Calculated properties

According to GGA-PBEsol, RbCsGeBr4 (I4mm, #107) (remark: doubtful: two programs disagree under PBEsol) has an average electronic part of the relative permittivity of 5.335 and a polarization-averaged long-wavelength refractive index of 2.310.

According to r²SCAN+D4, Be4HgS5 (I-4m2, #119) (-1% uniaxial strain along [110]) has an average electronic part of the relative permittivity of 5.671 and a polarization-averaged long-wavelength refractive index of 2.381.